* H interstitial in 10:1:1 (In:Ga:Zn) amorphous In-Ga-Zn oxide: DFT (r2SCAN) (remark: a learned potential made the glass; not checked against measurements; the RPA puts such levels lower in energy) σ[ε(+1/-1)] across samples (lowest-energy site for each q, only the hydride for q = -1) 0.09 eV
* hydrogen interstitial (H_i) in a-InGaZnO4 quenched at a rate of 270 K/ps: DD-PBE0 (remark: a learned potential made the glass; not checked against measurements) σ[ε(+1/-1)] across samples (lowest-energy site for each q, only the hydride for q = -1) 0.13 eV